Computed values

Fe6RhAl (P4/mmm) by r2SCAN -> elongation of the equilibrium shape 1, flatness of the equilibrium shape 1.039, mean surface energy of the equilibrium shape 2.35 J/m², formation energy of a 5 nm particle 0.091 eV per atom, sphericity of the equilibrium shape 0.97
Zr3GaN (Cmcm) by r2SCAN -> elongation of the equilibrium shape 1.05, flatness of the equilibrium shape 1.02, share of the equilibrium shape on its main form of face 35 %, mean surface energy of the equilibrium shape 1.962 J/m², formation energy of a 5 nm particle -0.920 eV per atom, sphericity of the equilibrium shape 0.94
Sc2NpO6 (P42/mnm) by r2SCAN -> elongation of the equilibrium shape 1.25, flatness of the equilibrium shape 1, share of the equilibrium shape on its main form of face 34 %, mean surface energy of the equilibrium shape 1.165 J/m², formation energy of a 5 nm particle -3.384 eV per atom, sphericity of the equilibrium shape 0.94
LaMo6Se4S4 (P1) by r2SCAN+rVV10 -> elongation of the equilibrium shape 1.1, flatness of the equilibrium shape 1.03, share of the equilibrium shape on its main form of face 14 %, mean surface energy of the equilibrium shape 0.84 J/m², formation energy of a 5 nm particle -0.886 eV per atom, sphericity of the equilibrium shape 0.94
Sc2RhGa (P4/mmm) by r2SCAN+rVV10 -> elongation of the equilibrium shape 1, flatness of the equilibrium shape 1.06, mean surface energy of the equilibrium shape 1.646 J/m², formation energy of a 5 nm particle -0.629 eV per atom, sphericity of the equilibrium shape 0.95
CaTa2C3 (P-3m1) by r2SCAN -> elongation of the equilibrium shape 1.07, flatness of the equilibrium shape 1, share of the equilibrium shape on its main form of face 92 %, mean surface energy of the equilibrium shape 1.33 J/m², formation energy of a 5 nm particle -0.274 eV per atom, sphericity of the equilibrium shape 0.82
La5Pb3 (P63/mcm) by r2SCAN -> elongation of the equilibrium shape 1, flatness of the equilibrium shape 1.13, share of the equilibrium shape on its main form of face 38 %, mean surface energy of the equilibrium shape 0.79 J/m², formation energy of a 5 nm particle -0.529 eV per atom, sphericity of the equilibrium shape 0.95
Zr6CoAs2 (P-62m) by r2SCAN -> elongation of the equilibrium shape 1.11, flatness of the equilibrium shape 1, share of the equilibrium shape on its main form of face 43 %, mean surface energy of the equilibrium shape 1.71 J/m², formation energy of a 5 nm particle -0.522 eV per atom, sphericity of the equilibrium shape 0.96
Ag2HgSnTeSe3 (Cm) by r2SCAN+rVV10 (remark: with most of the surface rearranged) -> elongation of the equilibrium shape 1.02, flatness of the equilibrium shape 1.12, share of the equilibrium shape on its main form of face 31 %, mean surface energy of the equilibrium shape 0.367 J/m², formation energy of a 5 nm particle -0.141 eV per atom, sphericity of the equilibrium shape 0.92
Hf4AlP (I422) by r2SCAN -> elongation of the equilibrium shape 1, flatness of the equilibrium shape 1.034, mean surface energy of the equilibrium shape 2.13 J/m², formation energy of a 5 nm particle -0.443 eV per atom, sphericity of the equilibrium shape 0.96
RbGd2CuS4 (Cmcm) by r2SCAN -> elongation of the equilibrium shape 1.08, flatness of the equilibrium shape 1.04, share of the equilibrium shape on its main form of face 63 %, mean surface energy of the equilibrium shape 0.50 J/m², formation energy of a 5 nm particle -1.785 eV per atom, sphericity of the equilibrium shape 0.84
PtAgBi2 (P-3m1) by r2SCAN+rVV10 (remark: with most of the surface rearranged) -> elongation of the equilibrium shape 1.03, flatness of the equilibrium shape 1, share of the equilibrium shape on its main form of face 19 %, mean surface energy of the equilibrium shape 0.866 J/m², formation energy of a 5 nm particle 0.023 eV per atom, sphericity of the equilibrium shape 0.96
TiAsTe (Immm) by r2SCAN+rVV10 -> elongation of the equilibrium shape 1.18, flatness of the equilibrium shape 1.69, share of the equilibrium shape on its main form of face 58 %, mean surface energy of the equilibrium shape 0.78 J/m², formation energy of a 5 nm particle -0.655 eV per atom, sphericity of the equilibrium shape 0.84
Mg3V2O8 (C2/m) by r2SCAN -> elongation of the equilibrium shape 1.19, flatness of the equilibrium shape 1.016, share of the equilibrium shape on its main form of face 34 %, mean surface energy of the equilibrium shape 0.94 J/m², formation energy of a 5 nm particle -2.752 eV per atom, sphericity of the equilibrium shape 0.91
Sc3Ir2Cu (Cmmm) by r2SCAN -> elongation of the equilibrium shape 1.04, flatness of the equilibrium shape 1.03, share of the equilibrium shape on its main form of face 40 %, mean surface energy of the equilibrium shape 1.72 J/m², formation energy of a 5 nm particle -0.628 eV per atom, sphericity of the equilibrium shape 0.95
Hf3AlN (Cmcm) by r2SCAN -> elongation of the equilibrium shape 1.02, flatness of the equilibrium shape 1.043, share of the equilibrium shape on its main form of face 34 %, mean surface energy of the equilibrium shape 2.14 J/m², formation energy of a 5 nm particle -0.770 eV per atom, sphericity of the equilibrium shape 0.95